Calculated properties

formula & case & functional & remark & result \\
\hline
reaction Sc(Me-amd)Cp2* → ScCp2* + Me-amd* on Al/Sc-terminated Al3Sc(111) precovered with 6.9 CH3 per nm² & 2.03 nm² cell, Me-amd: N,N'-dimethylacetamidinate & r²SCAN+rVV10//rev-vdW-DF2 & the same calculation in rev-vdW-DF2 missed its lab check on clean surfaces' barriers; the layer rearranges into a higher form than its reference, and a lower one may exist; DFT didn't follow the whole path & activation barrier from the adsorbed reactant 2.80 eV; energy of the transition state relative to the gas-phase reactant 2.07 eV \\
Al(C$_{2}$H$_{5}$)F$_{2}$* → Al(C$_{2}$H$_{5}$)F* + F* on D0₂₃-ZrAl$_{3}$(110), Al-terminated & - & RPBE//rev-vdW-DF2 & - & activation barrier from the adsorbed reactant 0.37 eV; energy of the transition state relative to the gas-phase reactant -0.93 eV \\
decomposition of surface-bound SiFI$_{2}$ to surface-bound SiFI and I on Si-terminated ZrSi$_{2}$(021) (c < a < b) & - & rev-vdW-DF2 & this method missed its lab check & activation barrier from the adsorbed reactant 0.19 eV \\
reaction AlH3(N(CH3)3)* → AlH2(N(CH3)3)* + H* on Al/Ni-terminated NiAl(110) precovered with 3.0 Me-amd per nm² & 1.64 nm² cell, Me-amd: N,N'-dimethylacetamidinate & RPBE//rev-vdW-DF2 & getting through the layer probably has a higher barrier; the reactant is unbound in this method, so this means little & activation barrier from the adsorbed reactant 2.35 eV \\